When NaNbO3 (Pbcm) is measured, the static permittivity is 600 (single crystal). With PBE, we obtain for N-phase sodium metaniobate an εs of 39.8. Calculations on TiSiC2 (R3m) (on the lattice of ZrSiC2) with PBEsol (remark: doubtful) yield an εs of 21.8. With PBEsol, we obtain for MgGeNP (P3m1) (uniaxial strain ∥ [11-20]: +2%) an εs of 11.4. With r2SCAN+D3(BJ), we obtain for SnSi7C8 (P3m1) (uniaxial strain ∥ [0001]: -3%) an εs of 10.2.